Simulation summary

According to PBEsol ΔSCF on r²SCAN geometries, a Zr atom (bonded to 7 O at 2.08 to 2.34 Å; 2.6 Å from the defect's centre; 2.9 Å into the monoclinic ZrO2(010) from the electrode's outer plane) at interstitial H (2.0 Å into the monoclinic ZrO2(010) from the electrode's outer plane) in a stack of TiN(001)/monoclinic ZrO2(010)/TiN(001) capacitor with excess oxygen (5.5 atoms/nm²) (remark: atoms' shifts narrowly missed their lab check; one small model of the interface; a final state screened by an electron from the metal, up to 1 eV under the poorly screened one; the oxide's binding energies are probably too high) has a difference of the Zr 3d binding energy from that of gaseous ZrF4 (the solid's counted from the Fermi level, and the gas's from the vacuum level) of -9.11 eV.